Relaxed structures from a DFT study of these cases:
- an O vacancy with added H near the interface of Hf0.5Zr0.5O2/SiO2 on Si(001)
- an O vacancy near the interface of Hf0.5Zr0.5O2/SiO2 on Si(001)

They can include metastable forms and reference structures, such as a clean host or a free molecule. Learned potentials proposed many of the starting structures, and made any amorphous part.

A periodic cell (H4Hf17O129Si122Zr16, charge +1, net moment 1 μB), relaxed in HSE06:
288
Lattice="10.8885 0 0 0 10.8885 0 1.0861 -0.355 38.0228" pbc="T T T"
O 2.855 2.737 0.213
O 8.317 8.117 0.224
Si 9.457 9.272 0.306
Si 4.038 3.853 0.36
Si 2.005 7.067 0.426
Si 1.6 1.742 0.513
Si 7.183 6.996 0.533
Si 4.095 9.405 0.457
Si 7.5 1.796 0.632
Si 9.167 3.576 0.666
Si 0.24 8.162 1.583
Si 2.833 0.061 1.672
Si 5.675 2.788 1.716
Si 8.49 0.025 1.759
Si 8.296 5.403 1.823
Si 3.032 5.481 1.762
Si 5.628 8.221 1.781
Si 0.097 2.788 1.914
Si 4.271 1.392 3.026
Si 9.777 6.81 3.023
Si 1.526 9.546 3.038
Si 1.56 4.187 3.112
Si 7.033 9.591 3.083
Si 9.783 1.308 3.236
Si 6.928 4.126 3.196
Si 4.346 6.824 3.163
Si 5.635 0.048 4.418
Si 2.928 2.764 4.407
Si 2.915 8.211 4.414
Si 8.405 8.186 4.393
Si 0.262 -0.032 4.528
Si 8.351 2.729 4.468
Si 0.211 5.519 4.469
Si 5.649 5.491 4.566
Si 1.609 1.398 5.812
Si 6.982 1.391 5.806
Si 4.252 4.107 5.824
Si 9.736 4.117 5.795
Si 1.568 6.875 5.804
Si 7.062 6.862 5.827
Si 9.735 9.52 5.815
Si 4.287 9.566 5.786
Si 8.368 0.027 7.124
Si 0.219 2.759 7.146
Si 2.914 5.505 7.146
Si 2.958 0.048 7.175
Si 5.636 2.757 7.155
Si 8.4 5.479 7.179
Si 0.21 8.191 7.18
Si 5.667 8.22 7.152
Si 4.317 1.408 8.54
Si 9.72 1.393 8.481
Si 1.57 4.147 8.496
Si 7 4.114 8.502
Si 4.296 6.844 8.499
Si 9.754 6.838 8.547
Si 1.573 9.566 8.507
Si 7.035 9.579 8.508
Si 11.065 0.022 9.831
Si 8.351 2.741 9.847
Si 2.959 2.822 9.842
Si 5.706 0.056 9.872
Si 5.65 5.479 9.857
Si 11.115 5.476 9.885
Si 2.958 8.223 9.857
Si 8.378 8.216 9.875
Si 1.561 1.427 11.079
Si 9.694 4.117 11.177
Si 1.6 6.86 11.212
Si 6.996 6.851 11.202
Si 4.363 9.573 11.198
Si 7.033 1.399 11.284
Si 4.325 4.141 11.27
Si 9.713 9.583 11.258
Si 2.991 0.149 12.388
Si 11.051 2.7 12.437
Si 8.357 5.5 12.536
Si 2.982 5.557 12.597
Si 5.69 8.204 12.613
Si 11.12 8.218 12.553
Si 8.341 0.01 12.685
Si 5.689 2.773 12.652
Si 1.52 4.107 13.69
Si 1.696 9.647 13.698
Si 4.285 1.38 13.938
Si 9.777 1.372 13.945
Si 9.725 6.866 13.889
Si 7.052 4.165 13.995
Si 4.299 6.923 14.049
Si 6.997 9.527 14.108
Si 2.611 2.597 15.05
Si 10.924 5.25 15.048
Si 0.59 0.232 15.105
Si 3.324 8.796 15.14
Si 8.732 3.032 15.214
Si 5.105 10.443 15.205
Si 5.917 5.776 15.318
Si 8.233 7.913 15.395
O 1.577 1.446 15.567
O 9.847 4.152 15.68
O 7.083 6.822 15.789
H 0.79 5.896 16.146
O 2.952 3.446 16.399
O 11.257 10.291 16.505
H 5.384 -0.057 16.617
O 8.152 2.341 16.587
O 2.53 8.636 16.594
O 5.266 5.255 16.717
O 8.966 8.264 16.835
Si 1.378 9.408 17.428
Si 2.505 3.539 17.94
Si 7.937 2.814 18.11
O 1.059 4.287 18.123
O 9.947 6.143 18.088
Si 9.807 7.751 18.119
O 6.456 3.456 18.218
Si 5.325 4.629 18.188
O 11.299 8.356 18.178
O 2.358 2.066 18.549
O 9.252 3.678 18.523
O 2.121 10.335 18.527
O 3.815 4.21 18.638
Si 10.484 4.739 18.686
O 7.91 1.54 19.113
O 5.84 5.66 19.32
Si 1.973 0.781 19.399
O 9.042 8.245 19.491
O 11.275 0.913 19.804
O 6.473 10.287 19.939
O 4.136 8.172 20.131
Si 7.475 0.571 20.297
O 10.655 4.909 20.288
O 9.054 10.689 20.621
O 2.832 0.744 20.758
Si 6.277 5.339 20.84
O 7.666 4.539 20.939
Si 9.051 8.953 20.928
Si 10.35 0.836 21.081
Hf 5.65 8.924 21.208
Si 3.203 7.577 21.299
O 3.049 5.958 21.352
O 1.781 8.261 21.513
O 5.172 4.41 21.606
O 6.298 6.794 21.569
O 7.216 1.27 21.707
O 9.888 2.233 21.722
Zr 9.486 4.329 21.681
O 7.702 8.795 21.793
O 10.204 8.614 21.93
Si 3.721 4.755 22.195
O 2.81 3.43 22.326
O 10.958 0.145 22.398
O 5.125 10.576 22.508
Hf 3.154 1.151 22.636
O 4.101 8.063 22.593
O 9.051 6.067 22.706
Zr 0.926 9.193 22.994
O 10.898 4.385 23.269
Zr 7.359 7.25 23.348
O 2.634 10.271 23.462
Hf 6.52 0.978 23.555
O 1.525 1.86 23.596
O 4.725 1.95 23.764
O 3.677 5.179 23.807
Hf 10.413 1.63 23.985
O 8.459 2.458 24.026
O 6.799 5.299 24.067
Zr 4.634 9.279 24.144
Hf 1.79 3.837 24.236
Zr 10.3 6.135 24.314
O 11.58 7.828 24.478
O 5.759 7.613 24.646
O 6.702 10.155 24.603
O 8.778 7.624 24.808
O 10.342 -0.067 24.982
Hf 5.09 5.811 25.215
Zr 7.633 3.845 25.283
O 1.165 5.499 25.332
O 4.455 -0.01 25.545
O 11.088 2.847 25.452
O 6.622 1.646 25.568
O 9.095 5.292 25.68
O 3.273 8.554 25.674
Zr 4.548 2.191 25.886
O 2.75 3.06 25.852
O 5.561 3.94 25.882
Hf 1.877 7.181 26.219
O 3.587 5.971 26.546
Zr 6.55 -0.183 26.674
O 6.667 6.168 26.724
Hf 8.454 7.174 26.736
O 8.419 9.333 26.948
Hf 10.275 10.23 26.893
O 1.909 0.717 26.974
O 1.137 9.075 27.045
Zr 3.201 10.153 27.027
Hf 1.038 2.493 27.29
O 7.782 3.608 27.267
O 10.082 1.262 27.372
O 10.358 7.04 27.499
O 4.807 1.122 27.604
O 5.4 9.315 27.591
O 7.316 0.956 28.259
O 10.396 3.809 28.28
O 2.044 6.899 28.267
O 2.278 3.675 28.417
Zr 6.594 4.928 28.39
Hf 8.85 2.357 28.522
Zr 3.447 5.398 28.621
O 4.951 3.787 28.718
O 8.278 6.084 28.733
O 5.206 6.48 29.036
O 2.886 9.594 29.021
O 10.516 10.046 29.03
Hf 10.136 5.646 29.061
Zr 1.004 8.501 29.13
Zr 5.643 1.743 29.407
O 0.946 1.743 29.519
Hf 5.557 8.51 29.476
O 7.335 3.325 29.672
O 5.368 -0.277 30.026
O 3.709 1.526 30.079
O 11.06 7.019 30.223
O 7.289 8.359 30.305
O 9.276 1.771 30.424
Hf 2.334 2.95 30.359
O 2.753 5.096 30.448
Zr 10.849 0.396 30.702
Hf 3.481 10.429 30.753
O 9.65 4.589 30.921
O 1.11 9.371 31.018
O 4.359 8.541 31.06
O 5.898 2.426 31.483
Zr 7.958 3.168 31.638
O 1.932 0.863 31.807
O 1.101 3.654 31.898
Si 7.712 8.436 31.873
O 3.586 3.444 32.127
O 9.195 7.9 32.086
Si 10.633 4.473 32.193
O 7.094 4.909 32.179
Hf 11.18 7.89 32.277
O 9.921 0.003 32.436
O 2.417 7.229 32.399
O 7.49 9.941 32.406
Zr 2.573 5.201 32.611
Si 4.835 2.609 32.689
O 11.243 5.849 32.745
O 6.566 7.574 32.723
O 7.904 1.65 32.839
O 3.209 9.873 32.901
Si 8.45 0.163 33.102
O 4.196 1.172 33.1
O 4.763 5.991 33.063
Hf 4.069 7.982 33.111
Si 2.711 0.499 33.214
Si 6.418 5.966 33.168
O 9.78 3.601 33.278
O 5.419 3.337 34.02
O 11.146 8.725 34.048
O 1.874 0.786 34.519
O 2.453 5.235 34.548
O 7.2 5.887 34.59
O 8.257 -0.001 34.717
Si 9.982 3.43 34.947
O 3.425 7.638 34.95
O 11.517 2.912 35.268
O 9.261 7.46 35.346
O 8.81 2.451 35.41
O 3.481 2.535 35.495
Si 5.112 2.785 35.542
O 9.584 4.897 35.472
Si 10.74 8.148 35.497
O 6.202 1.556 35.635
Si 1.95 1.965 35.644
Si 8.46 6.079 35.611
Si 2.449 6.485 35.584
Si 7.807 1.202 35.713
O 11.825 7 35.826
O 10.802 9.23 36.724
O 5.457 3.786 36.773
O 2.863 5.92 37.039
O 1.864 1.27 37.093
O 7.812 6.057 37.091
O 8.128 0.773 37.22
H 5.819 9.621 37.263
H 10.733 3.632 37.355
O 4.098 7.917 38.004

A periodic cell (H4Hf17O130Si122Zr16), relaxed in r2SCAN:
289
Lattice="10.8885 0 0 0 10.8885 0 1.0861 -0.355 38.0228" pbc="T T T"
O 2.84 2.744 0.205
O 8.305 8.121 0.215
Si 4.026 3.863 0.344
Si 9.449 9.278 0.289
Si 1.998 7.063 0.416
Si 4.091 9.405 0.443
Si 1.583 1.746 0.5
Si 7.175 6.992 0.523
Si 7.494 1.799 0.609
Si 9.169 3.586 0.64
Si 0.234 8.166 1.57
Si 8.487 0.034 1.75
Si 2.826 0.064 1.658
Si 5.671 2.796 1.699
Si 8.295 5.404 1.815
Si 3.028 5.486 1.76
Si 5.624 8.225 1.773
Si 0.088 2.795 1.907
Si 4.268 1.396 3.015
Si 9.774 6.815 3.019
Si 1.522 9.548 3.031
Si 1.555 4.189 3.109
Si 7.03 9.597 3.077
Si 9.777 1.315 3.234
Si 6.925 4.128 3.191
Si 4.341 6.832 3.161
Si 5.631 0.054 4.417
Si 2.926 2.767 4.405
Si 2.91 8.216 4.417
Si 8.402 8.192 4.394
Si 0.259 -0.026 4.524
Si 8.346 2.734 4.473
Si 0.209 5.524 4.47
Si 5.647 5.497 4.563
Si 1.607 1.403 5.816
Si 6.979 1.394 5.812
Si 4.249 4.113 5.825
Si 9.733 4.122 5.801
Si 1.565 6.878 5.811
Si 7.059 6.867 5.831
Si 9.733 9.527 5.819
Si 4.284 9.572 5.791
Si 8.366 0.032 7.136
Si 2.956 0.053 7.184
Si 0.218 2.764 7.156
Si 5.636 2.767 7.161
Si 2.912 5.507 7.157
Si 8.397 5.485 7.188
Si 0.207 8.196 7.188
Si 5.666 8.225 7.162
Si 4.318 1.417 8.546
Si 9.72 1.399 8.498
Si 7 4.121 8.517
Si 1.567 4.153 8.513
Si 4.297 6.846 8.514
Si 1.572 9.568 8.519
Si 7.033 9.584 8.525
Si 9.749 6.845 8.559
Si 11.062 0.021 9.849
Si 5.705 0.068 9.886
Si 2.962 2.827 9.856
Si 8.351 2.751 9.868
Si 5.657 5.488 9.881
Si 11.107 5.485 9.904
Si 2.957 8.224 9.873
Si 8.377 8.219 9.898
Si 1.567 1.426 11.089
Si 9.686 4.133 11.208
Si 1.593 6.868 11.234
Si 7 6.86 11.241
Si 4.365 9.581 11.21
Si 7.036 1.403 11.306
Si 4.328 4.147 11.289
Si 9.713 9.582 11.288
Si 2.985 0.139 12.408
Si 11.056 2.701 12.44
Si 8.357 5.516 12.597
Si 2.979 5.564 12.612
Si 5.696 8.232 12.643
Si 11.12 8.223 12.597
Si 8.338 0.01 12.717
Si 5.694 2.778 12.676
Si 1.526 4.097 13.695
Si 1.691 9.657 13.746
Si 4.294 1.363 13.944
Si 9.793 1.374 13.95
Si 7.039 4.168 14.046
Si 9.742 6.878 13.963
Si 4.279 6.96 14.052
Si 7.01 9.533 14.175
Si 2.627 2.583 15.042
Si 10.958 5.241 15.081
Si 0.583 0.237 15.16
Si 8.75 3.023 15.221
Si 3.303 8.81 15.21
Si 5.881 5.815 15.318
Si 5.102 10.451 15.258
Si 8.251 7.915 15.498
O 1.581 1.454 15.604
O 9.871 4.141 15.696
O 7.081 6.817 15.798
H 0.875 5.869 16.151
O 3.043 3.454 16.35
O 8.203 2.268 16.563
O 11.229 10.291 16.553
H 5.371 -0.01 16.66
O 5.128 5.426 16.705
O 2.5 8.658 16.658
O 8.91 8.212 16.983
Si 1.325 9.401 17.511
Si 2.575 3.479 17.897
O 6.481 3.595 17.951
O 1.072 4.106 18.044
O 10.019 6.033 17.973
Si 7.897 2.813 18.058
Si 5.306 4.697 18.123
Si 9.804 7.622 18.219
O 11.261 8.317 18.231
O 2.608 1.971 18.439
O 9.249 3.603 18.52
O 3.821 4.243 18.619
Si 10.522 4.632 18.631
O 2.03 10.314 18.637
O 7.6 1.614 19.064
O 5.878 5.652 19.291
Si 2.077 0.83 19.424
O 9.093 7.891 19.672
O 11.45 1.27 19.839
O 6.667 10.232 20.003
O 10.761 4.885 20.2
O 4.211 8.225 20.172
Si 7.602 0.621 20.325
O 9.171 0.183 20.523
O 2.993 0.75 20.747
Si 6.291 5.256 20.797
O 7.733 4.557 20.96
Si 10.449 0.996 21.055
Hf 5.806 8.916 21.172
Si 9.138 8.059 21.292
O 3.184 5.99 21.355
Si 3.294 7.619 21.364
O 5.198 4.299 21.542
O 6.262 6.677 21.584
O 1.858 8.252 21.64
O 7.187 1.341 21.71
Zr 9.611 4.41 21.692
O 10.035 2.372 21.869
O 10.272 8.931 21.937
O 9.287 6.593 22.048
O 7.721 8.559 21.968
Si 3.784 4.741 22.182
O 11.21 0.301 22.316
O 2.855 3.422 22.288
O 5.35 10.429 22.536
Hf 3.174 1.194 22.645
O 4.236 8.088 22.629
O 11.275 4.754 23.079
Zr 0.944 9.269 23.075
Zr 7.489 6.654 23.299
O 2.76 10.294 23.491
Hf 6.614 0.982 23.57
O 8.807 4.862 23.628
O 1.631 1.911 23.699
O 4.77 1.92 23.753
O 3.707 5.15 23.818
Hf 10.499 1.535 23.96
O 8.506 2.109 24.122
O 6.506 4.983 24.118
Hf 1.866 3.893 24.195
Zr 4.697 9.289 24.203
Zr 10.39 6.041 24.428
O 5.897 7.542 24.422
O 0.731 7.791 24.521
O 8.758 7.468 24.713
O 6.707 10.174 24.693
O 10.607 10.653 24.859
Zr 7.839 3.78 25.203
O 11.03 2.958 25.337
Hf 5.103 5.882 25.291
O 1.154 5.454 25.513
O 4.444 0.016 25.583
O 6.6 1.735 25.594
O 3.372 8.52 25.687
Zr 4.59 2.259 25.913
O 2.751 3.09 25.88
O 9.221 5.398 26.032
Hf 1.92 7.196 26.232
O 5.575 4.062 26.265
O 3.561 5.954 26.568
Zr 6.564 -0.168 26.703
O 6.624 6.358 26.698
Hf 8.458 7.213 26.719
Hf 10.341 10.257 26.841
O 1.803 0.735 26.949
O 8.477 9.413 26.852
O 1.194 9.081 27.009
Zr 3.154 10.199 27.031
O 10.043 1.301 27.211
Hf 1.015 2.572 27.197
O 7.897 3.55 27.209
O 4.76 1.162 27.626
O 5.429 9.305 27.599
O 10.316 7.265 27.705
Zr 6.531 4.814 28.19
O 7.321 0.942 28.294
O 10.42 3.797 28.288
O 2.032 6.904 28.285
O 2.272 3.647 28.404
Hf 8.878 2.319 28.519
Zr 3.426 5.389 28.65
O 8.188 6.02 28.683
O 4.907 3.764 28.866
Hf 10.047 5.637 29.035
O 5.184 6.454 28.998
O 2.827 9.609 29.016
O 10.507 10.1 28.977
Zr 0.895 8.446 29.104
Zr 5.628 1.738 29.431
O 0.897 1.733 29.506
Hf 5.553 8.442 29.453
O 7.324 3.296 29.619
O 5.352 10.575 30.035
O 3.675 1.491 30.097
Hf 2.298 2.919 30.329
O 11.007 6.951 30.26
O 7.281 8.324 30.307
O 9.254 1.754 30.444
O 2.682 5.085 30.464
Zr 10.841 0.374 30.709
Hf 3.474 10.39 30.73
O 9.602 4.578 30.903
O 4.33 8.478 31.031
O 1.018 9.322 31.016
O 5.868 2.415 31.488
Zr 7.924 3.155 31.605
O 1.904 0.821 31.808
O 1.052 3.603 31.885
Si 7.667 8.416 31.883
O 3.541 3.408 32.132
O 9.141 7.865 32.138
Si 10.592 4.443 32.169
O 7.072 4.899 32.182
Hf 11.134 7.848 32.265
O 2.372 7.201 32.4
O 7.444 9.929 32.401
O 9.886 -0.016 32.456
Zr 2.522 5.162 32.607
Si 4.802 2.59 32.691
O 6.505 7.563 32.731
O 7.856 1.642 32.85
O 11.198 5.804 32.767
O 3.197 9.838 32.895
Si 8.408 0.153 33.096
O 4.178 1.152 33.126
O 4.723 5.947 33.065
Hf 4.038 7.945 33.083
Si 2.694 0.464 33.206
Si 6.378 5.944 33.166
O 9.733 3.571 33.259
O 5.396 3.332 34.017
O 11.145 8.705 34.043
O 1.861 0.754 34.521
O 2.411 5.196 34.567
O 7.165 5.876 34.595
O 8.212 -0.018 34.718
Si 9.944 3.413 34.919
O 3.398 7.612 34.944
O 11.479 2.886 35.248
O 9.238 7.455 35.349
O 8.769 2.449 35.419
O 3.448 2.538 35.499
Si 5.081 2.787 35.534
O 9.566 4.887 35.456
Si 10.726 8.136 35.487
Si 1.92 1.952 35.625
Si 8.44 6.068 35.596
Si 2.421 6.462 35.579
Si 7.77 1.191 35.706
O 6.163 1.549 35.656
O 11.8 6.985 35.855
O 10.785 9.236 36.709
O 5.433 3.803 36.759
O 2.853 5.901 37.041
O 1.834 1.27 37.089
O 7.801 6.041 37.089
O 8.105 0.752 37.215
H 10.757 3.658 37.343
H 5.819 9.622 37.251
O 4.097 7.911 37.99

A periodic cell (H4Hf17O130Si122Zr16), relaxed in r2SCAN:
289
Lattice="10.8885 0 0 0 10.8885 0 1.0861 -0.355 38.0228" pbc="T T T"
O 2.883 2.739 0.202
O 8.351 8.112 0.22
Si 4.055 3.873 0.34
Si 9.475 9.288 0.288
Si 2.031 7.075 0.403
Si 4.141 9.404 0.44
Si 1.615 1.753 0.488
Si 7.205 6.997 0.521
Si 7.522 1.803 0.597
Si 9.207 3.581 0.636
Si 2.865 0.063 1.642
Si 0.273 8.174 1.56
Si 8.515 0.036 1.743
Si 5.707 2.8 1.691
Si 8.331 5.399 1.802
Si 3.054 5.488 1.751
Si 5.665 8.223 1.782
Si 0.126 2.789 1.908
Si 4.314 1.386 3.002
Si 9.821 6.802 3.002
Si 1.573 9.539 3.021
Si 1.601 4.177 3.105
Si 7.078 9.587 3.078
Si 9.822 1.299 3.226
Si 6.973 4.116 3.184
Si 4.385 6.816 3.155
Si 5.678 0.041 4.407
Si 2.976 2.75 4.396
Si 2.96 8.2 4.407
Si 8.455 8.173 4.384
Si 8.394 2.716 4.465
Si 0.255 5.51 4.46
Si 0.308 10.844 4.514
Si 5.695 5.478 4.555
Si 1.665 1.376 5.804
Si 7.035 1.367 5.804
Si 4.308 4.085 5.819
Si 9.79 4.095 5.79
Si 7.118 6.841 5.82
Si 1.623 6.853 5.798
Si 4.343 9.548 5.779
Si 9.795 9.496 5.81
Si 8.427 -0.002 7.122
Si 0.277 2.732 7.142
Si 2.972 5.481 7.145
Si 5.726 8.198 7.148
Si 3.017 0.024 7.172
Si 5.693 2.731 7.155
Si 8.456 5.452 7.176
Si 0.272 8.164 7.179
Si 4.383 1.372 8.543
Si 9.789 1.354 8.482
Si 1.637 4.111 8.495
Si 7.066 4.078 8.502
Si 4.364 6.815 8.5
Si 9.824 6.798 8.546
Si 1.647 9.53 8.508
Si 7.105 9.542 8.512
Si 11.142 -0.02 9.834
Si 8.417 2.698 9.848
Si 3.027 2.785 9.847
Si 5.776 0.015 9.879
Si 0.295 5.431 9.891
Si 5.721 5.446 9.858
Si 3.03 8.188 9.87
Si 8.455 8.171 9.877
Si 1.638 1.382 11.087
Si 9.768 4.059 11.185
Si 1.677 6.809 11.219
Si 7.086 6.797 11.209
Si 4.446 9.53 11.22
Si 7.111 1.349 11.292
Si 4.399 4.106 11.272
Si 9.806 9.523 11.261
Si 3.071 0.112 12.408
Si 11.12 2.637 12.452
Si 8.439 5.435 12.556
Si 3.059 5.512 12.613
Si 5.794 8.145 12.626
Si 11.201 8.15 12.578
Si 8.439 -0.053 12.679
Si 5.769 2.74 12.65
Si 1.591 4.051 13.691
Si 1.8 9.572 13.706
Si 9.82 6.771 13.923
Si 9.867 1.281 13.966
Si 4.376 1.364 13.95
Si 7.144 4.09 14.02
Si 4.411 6.854 14.065
Si 7.138 9.454 14.115
Si 0.688 0.131 15.127
Si 2.671 2.555 15.066
Si 10.996 5.138 15.099
Si 3.519 8.795 15.098
Si 5.271 10.434 15.162
Si 8.794 2.909 15.251
Si 6.002 5.684 15.357
Si 8.341 7.809 15.436
O 1.664 1.367 15.543
O 9.916 4.029 15.705
O 7.148 6.755 15.85
H 0.859 5.753 16.213
O 2.889 3.428 16.422
O 0.524 10.195 16.536
H 5.501 -0.105 16.595
O 8.182 2.183 16.59
O 2.894 8.782 16.622
O 5.325 5.112 16.73
O 9.114 8.129 16.857
Si 1.58 9.297 17.41
O 0.769 7.956 17.773
Si 2.476 3.394 17.986
Si 10.112 7.601 18.039
Si 7.964 2.632 18.136
O 6.456 3.243 18.219
Si 5.341 4.43 18.187
O 10 6.002 18.17
O 1.061 4.152 18.287
O 2.309 1.866 18.448
O 9.236 3.558 18.484
O 3.837 4.004 18.65
O 2.085 10.156 18.676
Si 10.457 4.585 18.821
O 8.003 1.369 19.15
O 5.84 5.472 19.33
Si 1.889 0.677 19.436
O 9.746 8.377 19.41
O 11.173 0.807 19.778
O 6.58 10.116 19.809
O 4.038 8.058 20.23
Si 7.535 0.388 20.333
O 10.477 4.7 20.42
Hf 5.927 8.397 20.596
O 2.692 0.787 20.812
O 9.059 10.486 20.777
Si 6.136 5.023 20.882
Si 9.3 8.709 20.906
O 7.498 4.203 21.002
Si 10.365 0.677 21.146
O 7.893 8.015 21.149
O 1.51 8.214 21.076
O 2.95 5.909 21.322
Si 2.948 7.536 21.29
O 4.938 4.142 21.546
O 6.049 6.458 21.611
O 7.172 1.117 21.7
O 9.869 2.06 21.791
Zr 9.296 4.138 21.884
Si 3.568 4.706 22.204
O 10.133 8.451 22.22
O 2.554 3.462 22.333
O 11.081 0.018 22.41
O 5.896 8.859 22.432
O 4.764 0.17 22.666
Hf 3.033 1.309 22.684
O 8.788 5.931 22.747
O 3.204 8.07 22.838
Zr 1.145 9.071 22.884
Zr 7.172 7.267 23.236
O 10.855 4.527 23.256
Hf 6.296 1.127 23.509
O 2.515 10.435 23.59
O 1.398 1.929 23.753
O 8.522 2.851 23.833
O 3.591 5.171 23.802
O 4.533 2.306 23.881
Zr 4.439 9.412 23.923
Hf 10.335 1.672 24.012
O 6.592 5.351 24.079
Zr 10.185 6.303 24.207
Hf 1.646 3.939 24.301
O 11.507 7.936 24.487
O 6.67 10.363 24.533
O 5.558 7.71 24.551
O 8.567 7.717 24.7
O 10.035 0.067 25.045
Zr 7.587 3.98 25.24
Hf 4.948 5.957 25.224
O 1.012 5.62 25.347
O 4.443 0.083 25.492
O 6.579 1.891 25.474
O 10.92 2.957 25.496
O 9.03 5.462 25.658
O 3.177 8.659 25.659
Zr 4.458 2.398 25.922
O 2.623 3.221 25.944
O 5.498 4.162 26.162
Hf 1.763 7.3 26.203
O 3.438 6.065 26.535
Zr 6.444 -0.083 26.573
O 6.537 6.395 26.677
Hf 8.343 7.283 26.678
O 1.859 0.835 26.946
O 8.287 9.402 26.922
Hf 10.132 10.295 26.908
O 1.006 9.185 27.027
Zr 3.154 10.255 26.971
O 7.793 3.697 27.215
Hf 0.944 2.577 27.297
O 10.036 1.327 27.432
O 4.736 1.192 27.571
O 10.231 7.206 27.556
O 5.335 9.399 27.559
O 7.244 1.044 28.197
Zr 6.434 4.941 28.216
O 10.31 3.901 28.302
O 1.912 6.973 28.268
Hf 8.766 2.437 28.505
O 2.163 3.762 28.454
Zr 3.322 5.491 28.62
O 8.122 6.111 28.664
O 4.814 3.818 28.766
Hf 9.983 5.736 29.041
O 5.098 6.54 28.982
O 2.785 9.658 28.978
Zr 0.873 8.565 29.102
O 10.364 10.111 29.063
Zr 5.568 1.793 29.383
Hf 5.495 8.553 29.419
O 0.877 1.805 29.531
O 7.225 3.389 29.626
O 5.289 -0.241 30.007
O 3.624 1.558 30.068
O 10.935 7.082 30.24
O 7.214 8.395 30.295
O 9.182 1.849 30.43
Hf 2.276 3.006 30.353
O 2.687 5.184 30.477
Zr 10.764 0.465 30.696
Hf 3.388 10.456 30.705
O 9.544 4.668 30.921
O 4.281 8.56 31.012
O 1.044 9.429 31.011
O 5.822 2.474 31.475
Zr 7.866 3.23 31.597
O 1.877 0.916 31.815
O 1.015 3.708 31.878
Si 7.621 8.503 31.863
O 3.51 3.483 32.144
O 9.103 7.976 32.126
Si 10.548 4.534 32.174
O 7.03 4.981 32.176
Hf 11.1 7.946 32.249
O 2.335 7.289 32.4
O 7.394 10.022 32.371
O 9.845 0.064 32.451
Zr 2.49 5.252 32.598
Si 4.775 2.66 32.69
O 6.474 7.649 32.734
O 11.154 5.905 32.756
O 7.821 1.726 32.86
O 3.171 9.917 32.885
Si 8.362 0.23 33.083
O 4.154 1.23 33.146
O 4.694 6.029 33.066
Hf 4.011 8.03 33.066
Si 2.672 0.543 33.202
Si 6.349 6.028 33.166
O 9.718 3.643 33.27
O 5.385 3.396 34.015
O 11.119 8.771 34.042
O 1.847 0.813 34.527
O 2.385 5.26 34.558
O 7.152 5.947 34.589
O 8.183 0.033 34.703
Si 9.937 3.468 34.923
O 3.382 7.681 34.937
O 11.473 2.943 35.259
O 8.771 2.492 35.428
O 9.227 7.507 35.354
O 3.441 2.603 35.51
Si 5.075 2.842 35.529
O 9.553 4.936 35.47
Si 10.715 8.189 35.483
Si 1.916 2.009 35.629
Si 8.427 6.12 35.592
Si 2.414 6.523 35.569
Si 7.763 1.239 35.702
O 6.157 1.605 35.658
O 11.793 7.044 35.857
O 10.781 9.28 36.715
O 5.441 3.848 36.762
O 2.857 5.942 37.022
O 1.846 1.31 37.089
O 7.793 6.082 37.089
O 8.109 0.775 37.204
H 10.801 3.66 37.345
H 5.88 9.614 37.252
O 4.153 7.906 37.989
